First-principles data

gaseous [BeH2]2 was studied in PBE0-D3(BJ), where its minimum Be-H distance from the central atom to a ligand equals 1.335 Å, its longest center-to-ligand Be-H distance equals 1.480 Å, its intrinsic atomic orbital partial charge on the central beryllium equals 1.30 e, its Bader partial charge on the Be centre equals 1.66 e and its distance between the two central atoms equals 2.007 Å.